Computed values

Calculations on SrPb4Se4S (Immm) (-2% biaxial strain in the (100) plane) with PET-MAD-S 1.6 (machine-learned potential) yield a strain energy per atom of 6.657 meV atom⁻¹ and a mean in-plane stress (negative in compression) of -1.903 GPa. With PBEsol, we obtain for AgBPt (#164) (under uniaxial strain of -2% in the [11-20] direction) a strain energy per atom of 0.486 meV atom⁻¹ and an axial stress under uniaxial loading (tensile positive) of -0.842 GPa. With PET-MAD-S 1.6 (machine-learned potential), we obtain for CuPPt5 (#123) (under uniaxial strain of -2.4% in the [100] direction) a strain energy per atom of 4.245 meV atom⁻¹ and an axial stress under uniaxial loading (tensile positive) of -3.785 GPa. With PET-MAD-S 1.6+D3(BJ) (machine-learned potential), we obtain for ZrTiSnS6 (R3) (+2% biaxial strain in the (0001) plane) a strain energy per atom of 8.191 meV atom⁻¹ and a mean in-plane stress (negative in compression) of 3.005 GPa.